Computed values

PBEsol predicts that AgGaTe2 in I-42d has an avg. NN distance r_NN of 2.667 Å, a lattice parameter a of 6.289 Å, a c-axis length of 12.14 Å and a Te-site bond length averaged over the 4 nearest neighbours of 2.693 Å. Measurements on it find a = 6.301, c = 11.96 Å (chalcopyrite, 298 K).

PBE gives SrCePdO4 in I4mm (on the lattice of SrCeNiO4) an avg. NN distance r_NN of 2.070 Å and a Pd-site bond length averaged over the 5 nearest neighbours of 2.016 Å.

PBE predicts that La3Ge2N3O4 in Immm (at the lattice parameters of La3Ti2N3O4) has an avg. NN distance r_NN of 2.156 Å and a Ge-site bond length averaged over the 5 nearest neighbours of 1.966 Å.

PBE predicts that TiV3O8 in Imm2 (remark: doubtful: the cells may differ in a second way, such as a distortion that only some of them made, so their differences needn't come from the stated change) has an avg. NN distance r_NN of 1.864 Å.

PBE+D3(BJ) gives Bi3SbTe6 in R3m ((0001) in-plane biaxial strain of +2%, no out-of-plane cell relaxation) an avg. NN distance r_NN of 3.110 Å, a shortest Te–neighbor distance in the first coordination shell of 3.045 Å and a distance from tellurium to the furthest atom in its first coordination sphere of 3.270 Å.

PBEsol gives GaAs in Fm-3m (at the lattice parameters of InAs) an avg. NN distance r_NN of 2.827 Å and a Ga-site bond length averaged over the 6 nearest neighbours of 2.827 Å.

PBE predicts that ordered Cd0.125Zn0.875S in P3m1 (under +5.4% shear between [0001] and [1-100]) has an avg. NN distance r_NN of 2.366 Å, a shortest Cd–neighbor distance in the first coordination shell of 2.490 Å and a distance from cadmium to the furthest atom in its first coordination sphere of 2.554 Å.

PBEsol gives a sheet of NbSeTe an avg. NN distance r_NN of 2.645 Å, a thickness d from the bottommost to the topmost atom of 3.672 Å, a lattice parameter a of 3.499 Å, a length of lattice vector b of 6.132 Å and a Nb-site bond length averaged over the 8 nearest neighbours of 2.852 Å.

LDA predicts that BaPbZr2O6 in Pmm2 (remark: doubtful) has an avg. NN distance r_NN of 2.153 Å and a shortest Ba–neighbor distance in the first coordination shell of 2.830 Å.

r²SCAN predicts that ZrPtNi2Si4 in Pm (under +4.5% shear between [010] and [001]) has an avg. NN distance r_NN of 2.357 Å, a shortest Si–neighbor distance in the first coordination shell of 2.251 Å and a distance from silicon to the furthest atom in its first coordination sphere of 2.866 Å.

PBEsol gives LiScO2 in C2/c (at the lattice parameters of LiAuO2) an avg. NN distance r_NN of 1.902 Å and a Sc-site bond length averaged over the 4 nearest neighbours of 2.108 Å.

PBEsol gives ordered ZnSe0.5S0.5 in P-4m2 ((001) in-plane biaxial strain of +2%, no out-of-plane cell relaxation) an avg. NN distance r_NN of 2.392 Å, a shortest Se–neighbor distance in the first coordination shell of 2.455 Å and a distance from selenium to the furthest atom in its first coordination sphere of 2.455 Å.

r²SCAN predicts that NbHf3O8 in P2/m (+3% uniaxial strain along [010], other dimensions held) has an avg. NN distance r_NN of 2.072 Å, a shortest Hf–neighbor distance in the first coordination shell of 2.070 Å and a distance from hafnium to the furthest atom in its first coordination sphere of 2.118 Å.

PBE gives ZrSiO4 in C2 (on the lattice of GeSiO4) an avg. NN distance r_NN of 1.706 Å and a Zr-site bond length averaged over the 4 nearest neighbours of 1.948 Å.

PBE gives a freestanding sheet of MoS2 (biaxial in-plane strain ε = +1.2%) an avg. NN distance r_NN of 2.421 Å, a thickness d from the bottommost to the topmost atom of 3.101 Å, a shortest S–neighbor distance in the first coordination shell of 2.421 Å and a distance from sulfur to the furthest atom in its first coordination sphere of 2.421 Å.

PBE+D3(BJ) predicts that CaMgCd2Cl8 in P2/m (+1.12% shear strain between [010] and [100]) has an avg. NN distance r_NN of 2.604 Å, a shortest Cd–neighbor distance in the first coordination shell of 2.642 Å and a distance from cadmium to the furthest atom in its first coordination sphere of 2.677 Å.

PBE gives L10 FePt in P4/mmm (+1.6% biaxial strain in the (001) plane, other dimensions held) an avg. NN distance r_NN of 2.717 Å, a shortest Fe–neighbor distance in the first coordination shell of 2.717 Å and a distance from iron to the furthest atom in its first coordination sphere of 2.767 Å.

PBE predicts that GeSi4C5 in P3m1 (on the lattice of SnSi4C5) has an avg. NN distance r_NN of 1.949 Å and a Ge-site bond length averaged over the 4 nearest neighbours of 2.002 Å.

PBE+D3(BJ) gives PbGeAs2 in R3m (at the lattice parameters of PbSnAs2) an avg. NN distance r_NN of 2.571 Å and a Ge-site bond length averaged over the 4 nearest neighbours of 2.575 Å.

r²SCAN gives AuCrO2 in R-3m (on the lattice of AgCrO2) an avg. NN distance r_NN of 2.021 Å and an Au-site bond length averaged over the 2 nearest neighbours of 2.095 Å.

r²SCAN gives Ba2LaCu3O7 in Pmmm ((001) in-plane biaxial strain of +2%, no out-of-plane cell relaxation) an avg. NN distance r_NN of 2.137 Å, a shortest La–neighbor distance in the first coordination shell of 2.524 Å and a distance from lanthanum to the furthest atom in its first coordination sphere of 2.545 Å.

PBE gives ordered GaSb0.25As0.75 in P-43m an avg. NN distance r_NN of 2.536 Å, a lattice parameter a of 5.885 Å and a Ga-site bond length averaged over the 4 nearest neighbours of 2.549 Å.

PBEsol predicts that BaSrTi2O6 in P4/mmm (+3% uniaxial strain along [001], other dimensions held) has an avg. NN distance r_NN of 2.145 Å, a shortest Ba–neighbor distance in the first coordination shell of 2.787 Å and a distance from barium to the furthest atom in its first coordination sphere of 2.879 Å.

LDA gives CoPd2NiGe4 in Pm (uniaxial [001] strain of +1.5%, laterally clamped) an avg. NN distance r_NN of 2.382 Å, a shortest Ni–neighbor distance in the first coordination shell of 2.407 Å and a distance from nickel to the furthest atom in its first coordination sphere of 2.888 Å.